{"compound": "NbMo2Si6", "space_group": "C222", "system": "-2% biaxial strain in the (001) plane", "method": "SevenNet-0 (machine-learned potential)", "average volume per atom [Å^3/atom]": 13.8}
{"compound": "YCuSSe", "space_group": "P3m1", "method": "GGA-PBEsol", "frequency of the lowest Γ-point optical mode (negative values denote imaginary frequencies) [cm⁻¹]": 88.55, "isotropic average of the lattice thermal conductivity tensor at 300 K [W/(m·K)]": 4.490, "κph(300 K) perpendicular to the c axis [W/(m·K)]": 5.032, "lattice contribution to the c-axis thermal conductivity at 300 K [W/(m·K)]": 3.408, "directionally averaged lattice thermal conductivity at 300 K without isotope scattering [W/(m·K)]": 4.514}
{"compound": "BaSrSc2Se6", "space_group": "Cm", "method": "GGA-PBEsol", "frequency of the lowest Γ-point optical mode (negative values denote imaginary frequencies) [cm⁻¹]": 53.08, "average high-frequency dielectric constant": 8.099, "orientationally averaged refractive index in the long-wavelength limit": 2.846}
{"compound": "Nb8Ni3Ru", "space_group": "C2/m", "system": "-3% biaxial strain in the (001) plane", "method": "r²SCAN", "frequency of the lowest Γ-point optical mode (negative values denote imaginary frequencies) [cm⁻¹]": 81.59}
{"compound": "BaSrPBr", "space_group": "R3m", "method": "vdW-DF2", "frequency of the lowest Γ-point optical mode (negative values denote imaginary frequencies) [cm⁻¹]": 57.29}
{"compound": "ZnIn2GeN4", "space_group": "Pm", "method": "optB86b-vdW", "average volume per atom [Å^3/atom]": 13.8}
{"compound": "Li2CaI4", "space_group": "C2/m", "method": "r²SCAN", "frequency of the lowest Γ-point optical mode (negative values denote imaginary frequencies) [cm⁻¹]": 33.27, "average high-frequency dielectric constant": 3.248, "orientationally averaged refractive index in the long-wavelength limit": 1.802}
{"compound": "HfZrTiN2", "space_group": "R3m", "method": "HSE06", "electronic density of states near the Fermi level (within about 0.2 eV) [states/eV per atom]": 0.252}
{"compound": "Nb2TaMo2", "space_group": "I4/mmm", "method": "PET-OMat-S (machine-learned potential)", "average volume per atom [Å^3/atom]": 17.2}
{"compound": "LiHgBr3", "space_group": "C2/m", "system": "(001) in-plane biaxial strain of -0.5%", "method": "rVV10", "average volume per atom [Å^3/atom]": 29.0}
{"compound": "Ti2Si2O7", "space_group": "C2/m", "method": "AM05", "net spin moment [Bohr magnetons per atom]": 0.15}
{"compound": "BaAsF", "space_group": "Cmcm", "method": "r²SCAN", "remark": "doubtful", "electronic density of states near the Fermi level (within about 0.2 eV) [states/eV per atom]": 0.161}
{"compound": "BeZnS2", "space_group": "Cm", "method": "GLLB-SC", "hole eff. mass (directional harmonic avg.) [m_e]": 0.530}
{"compound": "ordered Cs0.4Li0.6At", "space_group": "C2/m", "system": "(100) in-plane biaxial strain of +1.2%", "method": "HSE06", "remark": "without LO-TO splitting", "highest optical phonon frequency at Γ [cm⁻¹]": 282}
{"compound": "CdSbP", "space_group": "C2", "system": "ε_[100] = +0.5%, uniaxial", "method": "r²SCAN", "average volume per atom [Å^3/atom]": 27.0}
{"compound": "Zr2NbN3", "space_group": "Immm", "method": "r²SCAN", "average volume per atom [Å^3/atom]": 11.6}